Task: estimate the r²SCAN, against HSE06's band edges result for a S interstitial defect in monoclinic Y$_2$MoO$_6$.
Answer: donor depth below E$_c$ 1.38 eV, acceptor level above the VBM 2.42 eV and depth of the deepest CTL from the closest band edge 1.43 eV

Task: estimate the rev-vdW-DF2 result for Bi$_4$Te$_5$S [Cm].
Answer: total magnetic moment per atom 0.00 μB/atom